Formula  Theory  Remark  Adsorption energy at the base of the step, with respect to an isolated atom (negative means binding) [eV]
Bi/Cu(111) (single adatom, B step, triangular microfacet)  r²SCAN+rVV10  this method missed its lab check on metal adatoms  -3.764
Pd/Ru(0001) (single adatom, B step, triangular microfacet)  RPBE  the same calculation in r2SCAN+rVV10 missed its lab check on metal adatoms  -3.561
a single Ru adatom at an A step (with a square microfacet) of Pd(111)  DFT (PBEsol)  the same calculation in r2SCAN+rVV10 missed its lab check on metal adatoms; the adatom is metastable, as it's lower once it enters or rearranges the surface  -5.946
single In adatom at an A step (with a square microfacet) of Os(0001)  RPBE  the same calculation in r2SCAN+rVV10 missed its lab check on metal adatoms  -3.520
a single Sn adatom at a B step (with a triangular microfacet) of Ir(111)  RPBE  the same calculation in r2SCAN+rVV10 missed its lab check on metal adatoms  -4.705
a single Zn adatom at a B step (with a triangular microfacet) of Hf(0001)  r²SCAN+rVV10  this method missed its lab check on metal adatoms; the slab's magnetism may be an artefact  -2.459
stepped Mo(110) surface with a single Co adatom at a close-packed step  DFT (PBEsol)  the same calculation in r2SCAN+rVV10 missed its lab check on metal adatoms; functionals disagree on its spin  -5.671
single Au adatom at an A step (with a square microfacet) of Mg(0001)  r²SCAN+rVV10  this method missed its lab check on metal adatoms; the adatom is metastable, as it's lower once it enters or rearranges the surface  -4.549
stepped W(110) surface with a single Al adatom at a close-packed step  DFT (PBEsol)  the same calculation in r2SCAN+rVV10 missed its lab check on metal adatoms  -5.069
a single Zn adatom at a close-packed step of Ta(110)  DFT (PBEsol)  the same calculation in r2SCAN+rVV10 missed its lab check on metal adatoms  -2.258
a single In adatom at a close-packed step of Al(100)  DFT (PBEsol)  the same calculation in r2SCAN+rVV10 missed its lab check on metal adatoms  -2.948
a single Au adatom at an A step (with a square microfacet) of Ag(111)  r²SCAN+rVV10  this method missed its lab check on metal adatoms  -3.748
single Mg adatom at an A step (with a square microfacet) of Re(0001)  RPBE  the same calculation in r2SCAN+rVV10 missed its lab check on metal adatoms  -2.275